First-principles data

GGA-PBEsol predicts that KCO2 [Pbam] has an electron effective mass of 1.42 m_e.
optB88-vdW gives monoclinic W2Mo2S3Te5 [Pm, No. 6] (-1.5% uniaxial strain along [100]) an electron effective mass of 0.74 m_e.
r²SCAN gives Ta3VO10 [Amm2] (remark: doubtful) an electron effective mass of 2.30 m_e.
GGA-PBEsol predicts that a sheet of HSnPO3 (+0.75% uniaxial strain in its plane, at right angles to a shortest lattice vector) (remark: doubtful) has an electron effective mass of 2.55 m_e.
r²SCAN predicts that PbSi4C5 [P3m1] has an electron effective mass of 0.39 m_e.
GGA-PBE gives rhombohedral Ge3Si3N8 [R3, No. 146] an electron effective mass of 0.36 m_e.
optB86b-vdW predicts that orthorhombic Ca2ZrGeO6 [Amm2, No. 38] has an electron effective mass of 0.44 m_e.
PBE+D3(BJ) predicts that trigonal selenium has an electron effective mass of 0.09 m_e.
PBE+D3 gives rhombohedral GaAl3O6 [R3, No. 146] (+2.4% biaxial strain in the (0001) plane) an electron effective mass of 0.34 m_e.
LDA predicts that paraelectric hexagonal YGaO3 has an electron effective mass of 0.35 m_e.
WC predicts that calcite-type zinc carbonate (+0.5% biaxial strain in the (0001) plane) has an electron effective mass of 0.70 m_e.
GGA-PBEsol predicts that monoclinic YSc2Ga3N6 [Cm, No. 8] (on the lattice of YSc2In3N6) has an electron effective mass of 0.20 m_e.
LDA predicts that orthorhombic TiSn2GeO8 [Cmm2, No. 35] (on the lattice of HfSn2GeO8) has an electron effective mass of 0.86 m_e.
GGA-PBE predicts that cubic Ba3SrTe4 [Pm-3m, No. 221] (+2% uniaxial strain along [110]) has an electron effective mass of 0.36 m_e.
GFN1-xTB (tight binding) predicts that wurtzite silicon carbide (-2.25% uniaxial strain along [11-20], other dimensions held) has an electron effective mass of 0.54 m_e. In the lab, unstrained SiC (α, P63mc) shows an electron mass of 0.62 m_e (weighted average over directions).
SCAN gives hexagonal In2GaAlO6 [P-6m2, No. 187] an electron effective mass of 0.24 m_e.
AM05 predicts that Ba3SrTa2O9 [P-3m1] (-2% biaxial strain in the (11-20) plane) has an electron effective mass of 0.66 m_e.
PBE+D3(BJ) gives monoclinic NaP2SbSe6 [C2, No. 5] (remark: doubtful) an electron effective mass of 0.72 m_e.
GFN1-xTB (tight binding) predicts that hexagonal WMoS4 [P-6m2, No. 187] (+1.5% biaxial strain in the (0001) plane, other dimensions held) (remark: doubtful: it relaxed to a cell whose proportions differ from the given one's by over 8%) has an electron effective mass of 0.80 m_e.
GGA-PBE predicts that rhombohedral Mg2Zn2SeTe3 [R3m, No. 160] has an electron effective mass of 0.12 m_e.
LDA predicts that trigonal ZrSnS3Se [P3m1, No. 156] (+1.5% uniaxial strain along [1-100]) (remark: doubtful: the gap is so narrow that the bands may be inverted) has an electron effective mass of 0.44 m_e.
GGA-PBE gives Cu2AlGaS4 [I-4] (-2% biaxial strain in the (001) plane) an electron effective mass of 0.18 m_e.
rSCAN predicts that monoclinic In4P3As [Cm, No. 8] has an electron effective mass of 0.06 m_e.
GGA-PBEsol predicts that monoclinic Zn2HfSnO6 [P2_1/c, No. 14] has an electron effective mass of 0.27 m_e.
GGA-PBEsol gives tetragonal Hf2GeSiO8 [I-4, No. 82] (-1.5% uniaxial strain along [100]) (remark: doubtful) an electron effective mass of 1.20 m_e.
GGA-PBEsol gives Cd3Zn3S5Se [P3m1] an electron effective mass of 0.12 m_e.
RPBE gives Ca3SSe2 [P3m1] an electron effective mass of 0.60 m_e.
GGA-PBEsol gives monoclinic NaKH2O2 [Pm, No. 6] an electron effective mass of 0.48 m_e.
r²SCAN predicts that trigonal MgCdTe2 [P3m1, No. 156] has an electron effective mass of 0.15 m_e.
revPBE gives t-zirconia (-1.2% biaxial strain in the (110) plane) an electron effective mass of 0.81 m_e.
GGA-PBEsol predicts that CSi3O8 [Cmmm] has an electron effective mass of 0.53 m_e.
LDA gives tetragonal Al3As2Sb [I-4m2, No. 119] (remark: doubtful) an electron effective mass of 0.33 m_e.